Calculated properties

formula & space group & case & functional & remark & net spin moment of the cell [μB] & largest spin moment on one atom [μB] \\
\hline
ordered SnBr0.5I1.5 & P3m1 & neutral V_Sn center (next to 6 I), 24-atom cell & PBE+D3(BJ) & doubtful: the moment doesn't fit the electron count, so bands are partly filled on this k-mesh & 0.661 & 0.035 \\
rhombohedral perovskite LaAlO3 & - & Zr_La center, 1 in 8 & GGA-PBEsol & - & 1 & 0.329 \\
P2-NaCoO2 & P63/mmc & Pb substituting for Na, 12.5% Pb & GGA-PBE & doubtful & 0.395 & 0.072 \\
B1 AlN & - & neutral V_N center, 32-atom cell & GGA-PBEsol & - & 0.999 & 0.096 \\